DFT results

crystal  symmetry  case  theory  result
BeAl2SiN4  I-42m  O on the N site  r2SCAN with HSE06 band edges  donor level (+1/0) above Ev 4.62 eV; donor level (+1/0) below Ec 0.07 eV
alpha-Al2O3  R-3c  complex formed by C on the O site and Zr on the Al site  DFT-HSE06  triple donor level (+3/+2) above Ev 2.44 eV; triple donor level (+3/+2) below Ec 5.66 eV; double donor level (+2/+1) above Ev 2.48 eV; double donor level (+2/+1) below Ec 5.62 eV; donor level (+1/0) above Ev 2.94 eV; donor level (+1/0) below Ec 5.16 eV